According to HSE, Pb3CdS4 in P4/mmm (remark: doubtful: it includes the strain energy of another functional's geometry) has a ΔEf of -0.53 eV/atom. According to GGA-PBEsol, Ce3Pt4Ge2Si2 in Immm (at 3 GPa) has a DOS within ~0.4 eV of EF of 2.426 states/eV per atom, a spin polarization around the Fermi energy of 9.65 % and a largest atomic spin magnetic moment of 0.259 μ_B. According to optB88-vdW, CsNa2PO4 in I-42m (on the lattice of CsNa2VO4) has a conduction-band effective mass of 0.44 m_0. At the r²SCAN level, HgTl2PbBr4 in C2/m (-1.5% biaxial strain in the (100) plane) shows a conduction-band effective mass of 0.34 m_0. At the r²SCAN level, LaMnSb2 in P4/nmm shows a magnetic moment per atom of 0.00 μB per atom. According to PBEsol+DMFT, Li2PdS2 in Cmc2_1 has a calculated VBM–CBM gap of 1.14 eV. According to vdW-DF2, PtAuO2 in P2/m has a DOS within ~0.2 eV of EF of 0.497 states/eV per atom, a Hill shear modulus of 27.56 GPa, an aggregate Young's modulus Y (VRH) of 73.17 GPa, a Hill-averaged Poisson ratio of 0.327, a polycrystalline P-wave velocity of 3.126 km s⁻¹ and an isotropic aggregate VS of 1.584 km s⁻¹. According to PET-MAD-S 1.6 (machine-learned potential), Au2CuSn in Fm-3m has a ΔEf of 0.10 eV/atom. At the revTPSS level, NiCo2Al3 in I4/mmm shows a magnetic moment per atom of 0.19 μB per atom. According to PET-OMAD-S (machine-learned potential), ordered Hf0.75Ti0.25RhSi in P-1 has a bulk modulus of 180 GPa. At the PBEsol+DMFT level, Ag2MoTe4 in I-42m shows a maximum dynamically screened moment of a d shell in the paramagnetic state of 0.000 μ_B and a max. d-shell μ_inst of 1.794 μ_B. According to HSE, Cu2TeSe6 in P-31m has a lowest optical phonon frequency at Γ (imaginary shown as negative) of 11.89 cm-1. At the PET-OMat-S (machine-learned potential) level, a sheet of NbWTe4 shows a ΔEf of -0.27 eV/atom. At the optB86b-vdW level, SrScAg2Ga2 in P-3m1 (+2.25% uniaxial strain along [0001]) shows a cell volume per atom of 22.2 Å³ per atom. At the GGA-PBEsol level, MgLaCuAsP in Cm shows a lattice parameter a of 7.242 Å, a lattice parameter b of 12.55 Å, a unit-cell parameter c of 6.904 Å, a theoretical density of 5.283 g/cm^3, a nearest-neighbor distance averaged over all atoms of 2.581 Å and a β (conventional cell) of 90.13 degrees. At the HSE level, TaPt7 in I4/mmm shows a calculated VBM–CBM gap of 0.00 eV. According to GGA-PBEsol, Mg2RuCu in P4/mmm has a DOS within ~0.2 eV of EF of 0.443 states/eV per atom and a mean Fermi speed of 4.588 10⁵ m/s. According to MACE-MPA-0 (machine-learned potential), BaZrPI in R3m has a cell volume per atom of 29.6 Å³ per atom. At the r²SCAN level, BaMgAg2P2O8 in P-3 (remark: doubtful) shows an orientationally averaged effective hole mass (harmonic average) of 1.687 m_0. At the r²SCAN level, Ca2LaIn9 in I4/mmm (I4/mmm order with 56% unlike pairs) shows a cell volume per atom of 26.1 Å³ per atom. At the HSE level, Co2O in Pnnm (on the lattice of Co2N) shows a magnetic moment per atom of 1.35 μB per atom. At the HSE level, Ru7Rh2Ni in P3m1 (-4.5% biaxial strain in the (0001) plane) shows a DOS within ~0.2 eV of EF of 0.674 states/eV per atom, a strain energy of 131.8 meV atom⁻¹ and a mean in-plane normal stress in the tension-positive convention of -40.13 GPa. At the PET-MAD-S 1.6 (machine-learned potential) level, ZrIrAl in P-62m shows a single-crystal elastic constant C44 of 104.7 GPa, a Hill-averaged Poisson ratio of 0.330, a polycrystalline P-wave velocity of 4.936 km s⁻¹, an isotropic aggregate VS of 2.485 km s⁻¹ and a Debye characteristic temperature from elastic data of 320.8 K. At the r²SCAN level, ordered Hf0.75Ti0.25O2 in Cmmm shows a cell volume per atom of 10.4 Å³ per atom.